DFT results

formula & symmetry & functional & remark & result \\
\hline
magnesium manganite & R3m & SCAN+rVV10 & not the ground state & electronic DOS in a window of about ±0.4 eV centered on the Fermi energy 0.238 states/eV per atom; spin polarization near EF 99.64 %; highest spin moment of any atom 4.370 Bohr magnetons \\
Al₂Ga₃Ti₃ & Pmmm & PET-OMAD-S (machine-learned potential) & - & bulk modulus B 104 GPa \\
AuCaAs & I4₁md & r2SCAN meta-GGA & - & formation energy per atom -0.92 eV atom⁻¹ \\
Pt₆MoNb & P4/mmm & GGA-PBEsol & - & electronic DOS in a window of about ±0.2 eV centered on the Fermi energy 0.935 states/eV per atom; spin polarization near EF 40.87 %; highest spin moment of any atom 1.467 Bohr magnetons \\